Computed values

crystal & symmetry & case & method & remark & result \\
\hline
lithium scandium bismuth oxide (LiSc$_2$BiO$_6$) & No. 146 & biaxial ε$_∥$ = -0.75%, (0001) plane & BEEF-vdW & - & E(ε) − E(0) 1.235 meV per atom; average in-plane normal stress (+ tensile, − compressive) -1.892 GPa \\
rock-salt burnt lime & No. 225 & -2.4% [110] uniaxial strain & r2SCAN+rVV10 & - & E(ε) − E(0) 5.342 meV per atom; σ (uniaxial, tension positive) -5.009 GPa \\
cesium indium fluoride (Cs$_2$InF$_5$) & No. 123 & biaxial ε$_∥$ = +0.75%, (001) plane & SevenNet-0 (machine-learned potential) & - & E(ε) − E(0) 0.250 meV per atom; average in-plane normal stress (+ tensile, − compressive) 0.210 GPa \\
Gd$_2$CN$_2$O$_2$ & No. 164 & biaxial ε$_∥$ = -1.6%, (0001) plane & SevenNet-l3i5 (machine-learned potential) & - & E(ε) − E(0) 4.461 meV per atom; average in-plane normal stress (+ tensile, − compressive) -3.089 GPa \\
Ge$_4$SPoTe$_2$ & No. 42 & biaxial ε$_∥$ = +0.8%, (001) plane & DFT (r2SCAN) & - & E(ε) − E(0) 0.789 meV per atom; average in-plane normal stress (+ tensile, − compressive) 0.655 GPa \\
Pb2ZrSnO6 & Pmm2 & +1% biaxial strain in the (001) plane & DFT (r2SCAN) & - & E(ε) − E(0) 2.490 meV per atom; average in-plane normal stress (+ tensile, − compressive) 2.773 GPa \\
nickel palladium silicide (NiPd$_5$Si$_3$) & No. 119 & -0.5% [100] uniaxial strain & SevenNet-l3i5 (machine-learned potential) & - & E(ε) − E(0) 0.143 meV per atom; σ (uniaxial, tension positive) -0.590 GPa \\
MgScAl6 & P4/mmm & +1% biaxial strain in the (001) plane & rev-vdW-DF2 & doubtful & E(ε) − E(0) 1.843 meV per atom \\
ilmenite-type ZnSnO3 & R-3 & +0.75% shear strain between [11-20] and [0001] & rigid-ion Morse (force field) & - & E(ε) − E(0) 0.079 meV per atom; shear component of the stress tensor 0.303 GPa \\
tetradymite (Bi2Te2S) & R-3m & +6.75% shear strain between [1-100] and [0001] & r2SCAN+D3(BJ) & - & E(ε) − E(0) 4.855 meV per atom; shear component of the stress tensor 0.538 GPa \\
H$_5$NCl$_2$ & No. 44 & under +3.6% shear between [010] and [001] & PET-OMat-S+D3(BJ) (machine-learned potential) & - & E(ε) − E(0) 0.114 meV per atom; shear component of the stress tensor 0.073 GPa \\
SiSe$_2$ (silicon(IV) selenide) & No. 14 & -3% [010] uniaxial strain & MACE-MPA-0 (machine-learned potential) & - & E(ε) − E(0) 1.606 meV per atom; σ (uniaxial, tension positive) -0.625 GPa \\
Hg3Zn4Te7 & R3m & -3% biaxial strain in the (0001) plane & DFT (PBEsol) & - & E(ε) − E(0) 15.41 meV per atom; average in-plane normal stress (+ tensile, − compressive) -2.681 GPa \\
Cu2CdIn2Se5 & Cm & +1.6% biaxial strain in the (001) plane & DFT (PBEsol) & - & E(ε) − E(0) 2.525 meV per atom; average in-plane normal stress (+ tensile, − compressive) 1.003 GPa \\
hafnium niobium oxide (Hf$_3$NbO$_8$) & No. 115 & biaxial ε$_∥$ = -1.5%, (001) plane & rev-vdW-DF2 & - & E(ε) − E(0) 9.014 meV per atom; average in-plane normal stress (+ tensile, − compressive) -9.237 GPa \\
TiPt8 & I4/mmm & +1% uniaxial strain along [001] & EAM (force field) & - & E(ε) − E(0) 0.555 meV per atom; σ (uniaxial, tension positive) 1.135 GPa \\
Rb$_2$GeClBr$_5$ & No. 107 & biaxial ε$_∥$ = +0.8%, (001) plane & PET-MAD-S 1.6 (machine-learned potential) & - & E(ε) − E(0) 0.203 meV per atom; average in-plane normal stress (+ tensile, − compressive) 0.118 GPa \\
C$_2$H$_6$N$_{10}$O$_2$ & No. 2 & (001) biaxial strain, ε$_∥$ = +2%, ε$_⊥$ = 0 & rVV10 & - & E(ε) − E(0) 1.437 meV per atom; average in-plane normal stress (+ tensile, − compressive) 1.180 GPa \\
ZnCdTe2 & P-4m2 & -1.5% uniaxial strain along [110] & bond-order (force field) & - & E(ε) − E(0) 0.974 meV per atom; σ (uniaxial, tension positive) -0.650 GPa \\
InGaB4As6 & Cm & -1% uniaxial strain along [001] & PET-OMat-S (machine-learned potential) & - & E(ε) − E(0) 0.956 meV per atom; σ (uniaxial, tension positive) -1.735 GPa \\
Rh-Pt-In-Sn compound Rh$_2$Pt$_4$In$_7$Sn & No. 6 & +0.8% [100] uniaxial strain & PET-MAD-S 1.6 (machine-learned potential) & - & E(ε) − E(0) 0.255 meV per atom; σ (uniaxial, tension positive) 0.473 GPa \\
Au-Zn-Cu compound Au$_{12}$Zn$_3$Cu & No. 229 & (001) biaxial strain, ε$_∥$ = +2.4%, ε$_⊥$ = 0 & DFT (PBEsol) & - & E(ε) − E(0) 17.57 meV per atom; average in-plane normal stress (+ tensile, − compressive) 6.845 GPa \\
Cu2ZnCdGa2S6 & P1 & +2.4% biaxial strain in the (001) plane, other dimensions held & PET-OMAD-S (machine-learned potential) & - & E(ε) − E(0) 11.93 meV per atom; average in-plane normal stress (+ tensile, − compressive) 3.882 GPa \\
HgPtF6 & R-3, No. 148 & +1.6% uniaxial strain along [0001], other dimensions held & DFT (PBEsol) & - & E(ε) − E(0) 0.005 meV per atom; σ (uniaxial, tension positive) 0.834 GPa \\
barium hafnium oxide (Ba$_2$HfO$_4$) & No. 139 & biaxial ε$_∥$ = +0.5%, (110) plane & MACE-MPA-0 (machine-learned potential) & - & E(ε) − E(0) 0.578 meV per atom; average in-plane normal stress (+ tensile, − compressive) 1.070 GPa \\
HoSe (holmium monoselenide) & No. 139 & +2% [100] uniaxial strain & PET-OMat-S (machine-learned potential) & - & E(ε) − E(0) -0.075 meV per atom; σ (uniaxial, tension positive) 0.101 GPa \\
UPtSn & P-62m & +1.5% uniaxial strain along [1-100], other dimensions held & PET-OMat-S (machine-learned potential) & - & E(ε) − E(0) 2.084 meV per atom; σ (uniaxial, tension positive) 1.947 GPa \\
barium hafnium sulfide (Ba$_4$Hf$_3$S$_{10}$) & No. 139 & under +2.4% shear between [100] and [001] & MACE-MPA-0+D3(BJ) (machine-learned potential) & - & E(ε) − E(0) 1.009 meV per atom; shear component of the stress tensor 0.538 GPa \\
MgC2 & P42/mnm & +1.5% biaxial strain in the (100) plane & PET-OMat-S (machine-learned potential) & - & E(ε) − E(0) 1.075 meV per atom; average in-plane normal stress (+ tensile, − compressive) 0.889 GPa \\
L12 CuAu$_3$ & - & (110) biaxial strain, ε$_∥$ = +2%, ε$_⊥$ = 0 & EAM (force field) & - & E(ε) − E(0) 14.71 meV per atom; average in-plane normal stress (+ tensile, − compressive) 6.942 GPa \\
parawollastonite-type cadmium metasilicate & - & +2% [010] uniaxial strain, lateral dimensions fixed & DFT (r2SCAN) & - & E(ε) − E(0) 3.449 meV per atom; σ (uniaxial, tension positive) 4.205 GPa \\
PtCoO2 & R-3m & -1% uniaxial strain along [1-100] & MACE-MPA-0 (machine-learned potential) & - & E(ε) − E(0) 0.481 meV per atom; σ (uniaxial, tension positive) -1.411 GPa \\